Computed values

| crystal | functional | remark | result |
|---|---|---|---|
| the gas-phase reaction Al(NH2)2(NMe2) → Al(NH2)2 + NMe2 | CCSD(T)//PBE0-D3(BJ) | not checked against measurements | bond dissociation enthalpy at 298 K 389.7 kJ/mol |
| gas-phase reaction AlCl2(OSiH3) → AlCl(OSiH3) + Cl | PBE0-D3(BJ) | not checked against measurements | bond dissociation enthalpy at 298 K 474.7 kJ/mol; reaction entropy at 298 K and 1 bar 145 J/(mol K) |
| gas-phase reaction IrF5 → IrF4 + F | ωB97M-V//PBE0-D3(BJ) | not checked against measurements | bond dissociation enthalpy at 298 K 170.6 kJ/mol; Gibbs energy of reaction at 298 K and 1 bar 135 kJ/mol; Gibbs energy of reaction at 500 K and 1 bar 110 kJ/mol; Gibbs energy of reaction at 700 K and 1 bar 85 kJ/mol |
| gas-phase reaction MoOBr3 → MoBr3 + O | CCSD(T)//PBE0-D3(BJ) | not checked against measurements | bond dissociation enthalpy at 298 K 592.0 kJ/mol |
| gas-phase reaction BiCl2(NHtBu) → BiCl2 + NHtBu | ωB97M-V//PBE0-D3(BJ) | not checked against measurements | bond dissociation enthalpy at 298 K 214.6 kJ/mol; Gibbs energy of reaction at 298 K and 1 bar 158 kJ/mol; Gibbs energy of reaction at 500 K and 1 bar 118 kJ/mol; Gibbs energy of reaction at 700 K and 1 bar 78 kJ/mol |
| gas-phase reaction InF(OH)2 → InF(OH) + OH | PBE0-D3(BJ) | not checked against measurements | bond dissociation enthalpy at 298 K 325.9 kJ/mol; reaction entropy at 298 K and 1 bar 156 J/(mol K) |
| gas-phase reaction ZrCp2(NH2)2 → ZrCp2(NH2) + NH2 | PBE0-D3(BJ) | not checked against measurements | bond dissociation enthalpy at 298 K 321.7 kJ/mol; reaction entropy at 298 K and 1 bar 159 J/(mol K) |
| gas-phase reaction SiH3(OSiH3) → SiH3 + OSiH3 | PBE0-D3(BJ) | not checked against measurements | bond dissociation enthalpy at 298 K 505.8 kJ/mol; reaction entropy at 298 K and 1 bar 153 J/(mol K) |
| gas-phase reaction Fe(C2H4)(CO)4 → Fe(C2H4)(CO)3 + CO | r2SCAN-D4//PBE0-D3(BJ) | this method missed its lab check; a ground state's spin is unsure | bond dissociation enthalpy at 298 K 171.9 kJ/mol |
| gas-phase reaction Mo(C2H4)(CO)5 → Mo(C2H4)(CO)4 + CO | PBE0-D3(BJ) | this method missed its lab check | bond dissociation enthalpy at 298 K 147.6 kJ/mol; reaction entropy at 298 K and 1 bar 159 J/(mol K) |
| the gas-phase reaction PH2Br → PH2 + Br | r2SCAN-D4//PBE0-D3(BJ) | - | bond dissociation enthalpy at 298 K 264.1 kJ/mol |
| gas-phase reaction TaF5(C2H4) → TaF5 + C2H4 | ωB97M(2)//PBE0-D3(BJ) | not checked against measurements | bond dissociation enthalpy at 298 K 43.5 kJ/mol |